amorphous phase of InGaZnO₄ (270 K/ps quench), O atom (bonded to 1 In and 2 Ga; 2.53 Å from the defect) at an O vacancy holding one H (charge +1; as H on metal; the missing O was bonded to 1 In, 1 Ga and 1 Zn; nearest metals Ga at 2.0 Å, In at 2.1 Å, Zn at 2.7 Å, In at 3.1 Å and Ga at 3.4 Å)
functional: DFT-r2SCAN
remark: not checked against measurements; a learned potential made the glass; without the cell's charged background, about 0.2 eV higher per unit of positive charge; with the core hole its sign may differ
initial-state O 1s binding-energy shift (relative to its element's mean in the defect-free film): -0.12 eV
initial-state O 1s binding-energy shift (relative to the same atom without the defect): 0.34 eV